| Crystal | Space group | Case | Theory | Work function Φ [eV] |
|---|---|---|---|---|
| Al$_{2}$Mn$_{3}$Si$_{3}$(001) | P$\bar{1}$ | outermost layer Mn, subsurface Al and Al | r²SCAN | 3.8 |
| BiInTe$_{2}$(01$\bar{1}$2) | R3m | outermost layer In, subsurface Te | r²SCAN+rVV10 | 3.7 |
| CLa$_{6}$Mg$_{23}$(110) | Fm$\bar{3}$m | outermost layer 2 Mg, subsurface 2 La | r²SCAN | 3.4 |
| Mo$_{3}$V$_{4}$W(011) | Pmmm | outermost layer VMo, subsurface VW | r²SCAN | 3.9 |